β-SiC, Ag(Si), 3C polytype, charge +1, spin 1, about C3v symmetry, nucleus: Si with 4 C at 1.85 to 1.88 Å, 1.85 Å from the atom with the most spin, mean of 6 alike / DD-PBE0 on HSE06 geometries (remark: the isotropic part lacks core polarization) / isotropic ²⁹Si hyperfine parameter A_iso: 7.80 MHz / anisotropic ²⁹Si hyperfine constant b (A∥ = a + 2b): -0.39 MHz
Si, S(Si)-Au(Si) associate, charge 0, spin 1/2, about Cs symmetry, nucleus: Si with 4 Si at 2.32 to 2.36 Å, 3.83 Å from the atom with the most spin, mean of 2 alike / r²SCAN on HSE06 geometries (remark: the isotropic part lacks core polarization) / isotropic ²⁹Si hyperfine parameter A_iso: -23.4 MHz / anisotropic ²⁹Si hyperfine constant b (A∥ = a + 2b): -2.65 MHz